MACE-MPA-0 (machine-learned potential) gives Ba2SrInC in P4/mmm (remark: doubtful: the cell is unstable against strain in DFT) a shear modulus (Hill average) of 14.64 GPa, a Young's modulus (Hill average) of 36.58 GPa, an elastic constant C11 of 41.97 GPa, an elastic constant C12 of 15.77 GPa, an elastic constant C13 of 13.56 GPa and an elastic constant C33 of 49.40 GPa. PET-MAD-S 1.6 (machine-learned potential) gives Tl2SbBi in I-42d a shear modulus (Hill average) of 12.96 GPa, a Young's modulus (Hill average) of 34.82 GPa, an elastic constant C11 of 46.68 GPa, an elastic constant C12 of 32.09 GPa, an elastic constant C13 of 32.32 GPa and an elastic constant C33 of 46.37 GPa. PET-MAD-S 1.6 (machine-learned potential) gives ZrWSi in Ima2 a shear modulus (Hill average) of 96.99 GPa, a Young's modulus (Hill average) of 245.7 GPa, a Poisson's ratio (Hill average) of 0.266, a longitudinal speed of sound in a polycrystal of 5.476 km/s, a transverse speed of sound in a polycrystal of 3.090 km/s and an elastic Debye temperature of 401.8 K. PET-OMAD-S (machine-learned potential) gives chalcopyrite CuGaSe2 (at 1 gigapascals) a shear modulus (Hill average) of 27.24 GPa, a Young's modulus (Hill average) of 72.56 GPa, an elastic constant C11 of 93.70 GPa, an elastic constant C12 of 61.47 GPa, an elastic constant C13 of 61.21 GPa and an elastic constant C33 of 92.77 GPa. r2SCAN predicts that scheelite-type ScVO4 in I4_1/a has a shear modulus (Hill average) of 52.19 GPa, a Young's modulus (Hill average) of 142.4 GPa, an elastic constant C11 of 309.4 GPa, an elastic constant C12 of 147.0 GPa, an elastic constant C13 of 110.6 GPa and an elastic constant C33 of 238.7 GPa. MACE-MPA-0 (machine-learned potential) gives RuSn4P4 in P1 a shear modulus (Hill average) of 30.64 GPa, a Young's modulus (Hill average) of 81.45 GPa, a Poisson's ratio (Hill average) of 0.329, a longitudinal speed of sound in a polycrystal of 4.549 km/s, a transverse speed of sound in a polycrystal of 2.297 km/s and an elastic Debye temperature of 272.7 K. SevenNet-l3i5 (machine-learned potential) gives MnCo2Pb3 in Cmmm a shear modulus (Hill average) of 30.76 GPa, a Young's modulus (Hill average) of 82.61 GPa, a Poisson's ratio (Hill average) of 0.343, a longitudinal speed of sound in a polycrystal of 3.404 km/s, a transverse speed of sound in a polycrystal of 1.666 km/s and an elastic Debye temperature of 205.8 K. rVV10 predicts that SrPb2O2Br2 in C2/m has a shear modulus (Hill average) of 11.59 GPa, a Young's modulus (Hill average) of 30.44 GPa and a Poisson's ratio (Hill average) of 0.313. PET-MAD-S 1.6 (machine-learned potential) predicts that InGaAl3As5 in R3m has a shear modulus (Hill average) of 36.58 GPa, a Young's modulus (Hill average) of 92.22 GPa, an elastic constant C11 of 118.7 GPa, an elastic constant C12 of 40.17 GPa, an elastic constant C13 of 31.84 GPa and an elastic constant C33 of 132.8 GPa. MACE-MPA-0 (machine-learned potential) gives CaB2SiS6 in P1 a shear modulus (Hill average) of 24.03 GPa, a Young's modulus (Hill average) of 59.14 GPa, a Poisson's ratio (Hill average) of 0.231, a longitudinal speed of sound in a polycrystal of 5.218 km/s, a transverse speed of sound in a polycrystal of 3.088 km/s and an elastic Debye temperature of 384.4 K. PET-OMat-S (machine-learned potential) predicts that Sc4RuAg3 in P4/mmm has a shear modulus (Hill average) of 35.75 GPa, a Young's modulus (Hill average) of 94.65 GPa, an elastic constant C11 of 136.2 GPa, an elastic constant C12 of 67.53 GPa, an elastic constant C13 of 71.78 GPa and an elastic constant C33 of 112.7 GPa. LDA gives Ca2CdSe3 in Immm a shear modulus (Hill average) of 15.04 GPa, a Young's modulus (Hill average) of 41.09 GPa, a Poisson's ratio (Hill average) of 0.366, a longitudinal speed of sound in a polycrystal of 3.892 km/s and a transverse speed of sound in a polycrystal of 1.789 km/s. BEEF-vdW gives LaIn2BiTe4 in P2/m a shear modulus (Hill average) of 14.56 GPa, a Young's modulus (Hill average) of 36.69 GPa, a Poisson's ratio (Hill average) of 0.260, a longitudinal speed of sound in a polycrystal of 2.743 km/s, a transverse speed of sound in a polycrystal of 1.563 km/s and an elastic Debye temperature of 154.0 K. PET-MAD-S 1.6 (machine-learned potential) predicts that NbW3 in P4/mmm has a shear modulus (Hill average) of 102.8 GPa, a Young's modulus (Hill average) of 263.3 GPa, an elastic constant C11 of 335.3 GPa, an elastic constant C12 of 134.0 GPa, an elastic constant C13 of 131.5 GPa and an elastic constant C33 of 342.8 GPa. PET-OMat-S (machine-learned potential) predicts that LuAgSe2 in P2/m has a shear modulus (Hill average) of 19.19 GPa, a Young's modulus (Hill average) of 50.91 GPa, a Poisson's ratio (Hill average) of 0.326, a longitudinal speed of sound in a polycrystal of 3.240 km/s, a transverse speed of sound in a polycrystal of 1.646 km/s and an elastic Debye temperature of 185.8 K. SevenNet-0 (machine-learned potential) gives Ba3As5PN8O6 in P1 a shear modulus (Hill average) of 28.79 GPa, a Young's modulus (Hill average) of 74.23 GPa, a highest zone-centre vibration of the computed cell of 1057 cm⁻¹, an energy of mixing from Ba3P6N8O6 and Ba3As6N8O6 in the P-3 structure of -0.534 meV/atom, a Poisson's ratio (Hill average) of 0.289 and a longitudinal speed of sound in a polycrystal of 4.487 km/s. PET-MAD-S 1.6 (machine-learned potential) gives Sc4SnN2S in P-6m2 a shear modulus (Hill average) of 94.18 GPa, a Young's modulus (Hill average) of 223.4 GPa, an elastic constant C11 of 238.0 GPa, an elastic constant C12 of 58.42 GPa, an elastic constant C13 of 53.77 GPa and an elastic constant C33 of 260.4 GPa. PET-OMat-S (machine-learned potential) predicts that CuAg3Si2Se6 in P1 has a shear modulus (Hill average) of 16.60 GPa, a Young's modulus (Hill average) of 44.79 GPa, a highest zone-centre vibration of the computed cell of 430.1 cm⁻¹, an energy of mixing from Cu2SiSe3 and Ag2SiSe3 in the Cmc21 structure of 6.418 meV/atom, a Poisson's ratio (Hill average) of 0.349 and a longitudinal speed of sound in a polycrystal of 3.710 km/s. PET-OMat-S (machine-learned potential) predicts that Al8CoPtNi2 in C2/m has a shear modulus (Hill average) of 15.05 GPa, a Young's modulus (Hill average) of 43.26 GPa, a highest zone-centre vibration of the computed cell of 361.8 cm⁻¹, a Poisson's ratio (Hill average) of 0.437, a longitudinal speed of sound in a polycrystal of 4.821 km/s and a transverse speed of sound in a polycrystal of 1.609 km/s. Stillinger-Weber (force field) gives CdHgZn6Te8 in P3m1 a shear modulus (Hill average) of 19.62 GPa, a Young's modulus (Hill average) of 52.05 GPa, an elastic constant C11 of 81.18 GPa, an elastic constant C12 of 38.41 GPa, an elastic constant C13 of 33.55 GPa and an elastic constant C33 of 76.05 GPa. PET-OMat-S (machine-learned potential) gives TiZnSb in P4/nmm a shear modulus (Hill average) of 28.52 GPa, a Young's modulus (Hill average) of 75.91 GPa, an elastic constant C11 of 105.9 GPa, an elastic constant C12 of 67.70 GPa, an elastic constant C13 of 57.87 GPa and an elastic constant C33 of 97.31 GPa. MACE-MPA-0 (machine-learned potential) predicts that Pb6STe5 in C2/m has a shear modulus (Hill average) of 20.85 GPa, a Young's modulus (Hill average) of 53.07 GPa, a Poisson's ratio (Hill average) of 0.273, a longitudinal speed of sound in a polycrystal of 2.927 km/s, a transverse speed of sound in a polycrystal of 1.636 km/s and an elastic Debye temperature of 167.4 K. PET-OMat-S (machine-learned potential) predicts that Fe6Ir2RhAu3 in C2/m has a shear modulus (Hill average) of 74.35 GPa, a Young's modulus (Hill average) of 193.3 GPa, a highest zone-centre vibration of the computed cell of 234.4 cm⁻¹, an energy of mixing from Fe2RhAu and Fe2IrAu in the P4/mmm structure of -1.922 meV/atom, a Poisson's ratio (Hill average) of 0.300 and a longitudinal speed of sound in a polycrystal of 4.343 km/s. PET-OMat-S (machine-learned potential) gives CdZn5S3Se3 in P3m1 a shear modulus (Hill average) of 27.08 GPa, a Young's modulus (Hill average) of 70.39 GPa, an elastic constant C11 of 99.96 GPa, an elastic constant C12 of 39.25 GPa, an elastic constant C13 of 34.00 GPa and an elastic constant C33 of 112.2 GPa.